With GGA-PBEsol, we obtain for cubic Ti$_{4}$C$_{3}$N [Pm-3m] a density ρ of 5.16 g/cc, an E$_{hull}$ (compound itself excluded from the hull) of -3 meV per atom and a DOS at the Fermi level of 0.24 per eV per atom.
Calculations on SrCu2GeSe4 [P3121] with r2SCAN+rVV10 yield a bulk modulus B of 54 GPa.
Calculations on tetragonal GaAl$_{2}$As$_{3}$ [I-4m2] with r2SCAN+rVV10 yield an E$_{f}$ of -0.55 eV/atom.
With r²SCAN, we obtain for tetragonal NaTa$_{7}$W$_{6}$Bi$_{2}$ [P4/mmm] a bulk modulus B of 119 GPa.
Calculations on the (112) surface of Ac3AlO6 [P21/c] with r²SCAN yield a VBM depth below vacuum of 4.80 eV.
Calculations on cubic Cs$_{6}$SiTeF$_{8}$ [Fm-3m] (gap: G0W0) with the Bethe-Salpeter equation (on r2SCAN's bands) yield a BSE binding energy of the lowest singlet exciton of 0.596 eV, an energy of the first bright exciton relative to the lowest singlet exciton of 58 meV, an energy spacing from the lowest singlet exciton (S$_{1}$) to the first nondark one of 58 meV, a total oscillator strength density of the lowest-lying bright exciton of 1.54 per nm³, an oscillator strength of the first bright exciton along its strongest polarization direction of 1.5 per nm³ and an exciton singlet–triplet splitting of 270.4 meV.
Calculations on orthorhombic Rb$_{4}$NaLa$_{2}$TaO$_{8}$ [Cmce] with r2SCAN+rVV10 yield a density ρ of 5.71 g/cc, an E$_{hull}$ (compound itself excluded from the hull) of 61 meV per atom and a cohesive energy per atom of 5.36 eV/atom.
With derived from a search for surface states (r2SCAN), we obtain for hexagonal SrBe$_{3}$O$_{4}$ [P-62c] a surface-to-bulk band gap ratio (semilocal DFT) of 77 %.
With r²SCAN, we obtain for monoclinic Li$_{2}$AgMn$_{2}$SiTe$_{6}$ [C2] an E$_{f}$ of -0.49 eV/atom.
Calculations on a (-111) slab of triclinic FeGe$_{16}$Si$_{6}$O$_{44}$(PO$_{4}$) [P1] with r²SCAN (remark: may be polar) yield a surface formation energy of 1.18 J/m2.
Calculations on tetragonal TiRhPtAl$_{7}$ [I4mm] with r²SCAN yield a density ρ of 5.44 g/cc, an E$_{hull}$ (compound itself excluded from the hull) of 24 meV per atom, a cohesive energy per atom of 4.80 eV/atom and a DOS at the Fermi level of 0.27 per eV per atom.
Calculations on hexagonal Hf$_{12}$Pb$_{5}$B$_{6}$Bi$_{4}$ [P-62m] with r²SCAN yield a computed band gap of 0.00 eV.
With r²SCAN, we obtain for beta-MoSi$_{2}$ [P6$_{2}$22] (no spin) a computed minimum vertical gap between the valence and conduction bands of 0.70 eV.
Calculations on orthorhombic VO [Pmmn] (double counting: following, kelvin: 600) with PBEsol+DMFT at 600 K yield a magnetic-ion contribution to the states at the poorer edge of the DMFT gap (0 if there is no gap or a wide band sets it) of 91 %.
Calculations on orthorhombic Y$_{2}$AgSe [Cmcm] with r²SCAN yield a magnetic moment per atom of 0.00 Bohr magnetons per atom.
Calculations on tetragonal CdIn$_{2}$SnN$_{4}$ [I-4] with r2SCAN+rVV10 yield a volume of 15.5 Å3/atom.
With r2SCANh, we obtain for CdGe52Te [F-43m] a density ρ of 5.33 g/cc.
Calculations on rhombohedral Ti$_{4}$Ag$_{4}$C$_{3}$ [R-3m] with r²SCAN yield a computed band gap of 0.00 eV.
Calculations on rhombohedral CaFeSnSb$_{2}$(PO$_{4}$)$_{6}$ [R3] with r2SCAN+U (remark: the magnetic order is undecided) yield a magnetic moment per atom of 0.11 Bohr magnetons per atom.
With r²SCAN, we obtain for a (100) slab of spinel Hf$_{3}$N$_{4}$ a surface formation energy of 1.36 J/m2.
Calculations on hexagonal AgTa$_{4}$S$_{8}$ [P6$_{3}$mc] with r²SCAN yield a density ρ of 6.49 g/cc, an E$_{hull}$ (compound itself excluded from the hull) of 6 meV per atom, a cohesive energy per atom of 5.60 eV/atom and a DOS at the Fermi level of 0.22 per eV per atom.
With r2SCAN+rVV10, we obtain for hexagonal Ni$_{6}$HgIn [P-6m2] a shear modulus G of 55 GPa and a Young's modulus E of 150 GPa.
Calculations on BaSi4O9 [Ama2] with r²SCAN yield an E$_{f}$ of -3.09 eV/atom.
With r²SCAN, we obtain for tetragonal Ba$_{2}$LuGaSnO$_{3}$ [P4/nmm] an E$_{f}$ of -2.42 eV/atom.
With an optimally tuned hybrid with spin-orbit coupling, we obtain for monoclinic LiAgZnGeO$_{4}$ [Pc] a computed band gap of 4.34 eV.
With r2SCAN+rVV10, we obtain for cubic VTc$_{2}$Ge [Fm-3m] a magnetic moment per atom of 0.00 Bohr magnetons per atom.
Calculations on the (101) surface of Y2Cu8InSn [P-4m2] with r²SCAN yield a surface formation energy of 1.26 J/m2.
With r2SCAN+rVV10, we obtain for trigonal MgInAsTe [P3m1] a volume of 30.6 Å3/atom.
With r²SCAN, we obtain for orthorhombic Hf$_{4}$PdAu [Cmmm] a shear modulus G of 54 GPa and a Young's modulus E of 144 GPa.
With r²SCAN, we obtain for HgBeSe2 [I-42d] a shear modulus G of 29 GPa and a Young's modulus E of 76 GPa.
With HSE, we obtain for NaCoTiO4 [P21/m] a computed band gap of 4.01 eV.
With r²SCAN, we obtain for Mn3Al2B4 [Immm] a largest atom-resolved magnetic moment of 2.63 μB, a magnetization of 0.00 T, a magnitude of the spin polarization at the Fermi level of 0.00 % and an E(lowest non-FM order) − E(FM) of -75.2 meV per magnetic atom.